First-principles data

formula; space group; system; theory; remark; result
monoclinic Fe6Ge5; C2/m, #12; -; r2SCAN+rVV10; -; "site magnetic moment (max.) 2.48 μB; saturation magnetization 1.02 T; absolute spin polarisation at the Fermi level 25 %; energy gain of the FM state over the most stable alternative spin configuration 22 meV per magnetic atom"
SnNbTe6; C2/m; -; r2SCAN+rVV10; -; calculated band-gap energy 0.00 eV
calcite-type GaBO3; R-3c; -; DFT-r2SCAN; -; "G-modulus 117 GPa; elastic modulus 297 GPa"
Pr2CuGe3; Fmmm; -; r2SCAN+rVV10; 4f moments left out; magnetic moment per atom 0.00 μ_B/atom
CoSbSe; P213; -; r2SCAN+rVV10; -; volume 17.9 Å^3/atom
grossite (CaAl4O7); -; -; DFT-r2SCAN; -; "G-modulus 49 GPa; elastic modulus 129 GPa"
tetragonal BaNi2As2; I4/mmm, #139; -; DFT-r2SCAN; -; volume 20.1 Å^3/atom
hexagonal YTa7O19; P-6c2, #188; -; DFT-r2SCAN; -; "G-modulus 56.7 GPa; elastic modulus 156 GPa"
tetragonal Ti2V2Co; I4/mmm, #139; -; DFT-r2SCAN; -; "G-modulus 63 GPa; elastic modulus 168 GPa"
tetragonal CuGa2AsS2; I-4m2, #119; -; DD-r2SCANH with spin-orbit coupling; -; difference between the lowest direct and fundamental band gaps (E_dir − E_g) in DD-r2SCANH 0.00 eV
Cu2CdSiS4; Pmn21; (010) surface; HSE06, as a correction to r2SCAN+rVV10; -; "HSE06 ionization potential 5.89 eV; electron affinity χ calculated with HSE06 3.50 eV"
tetragonal GeO2; -; -; DFT (LDA); -; "Wulff-averaged surface energy 1.57 J m-2; proportion of the equilibrium particle surface occupied by the dominant facet type 31 %; degree of flatness of the equilibrium particle shape 1; Wulff shape elongation 1.557; sphericity (Wulff construction) 0.93; E_form (5 nm NP) -1.908 eV/atom"
orthorhombic Ho8Cr7O28(SO4); I222, #23; -; r2SCAN+U; -; E_form -2.82 eV/atom
triclinic Bi15InO24(11-1) slab; P1, #1; -; DFT-r2SCAN; perhaps lowered by a distortion; surface energy σ 0.23 J m-2
La3Rh4Ge4; Immm; (114) surface; DFT-r2SCAN; -; surface energy σ 1.17 J m-2
monoclinic Cs16CaHg7I8Br24; Cm, #8; -; HSEsol; -; "calculated SOC-corrected band gap 3.42 eV; calculated density 4.47 g/cm^3; energy above the lowest-energy combination of other phases 21 meV/atom"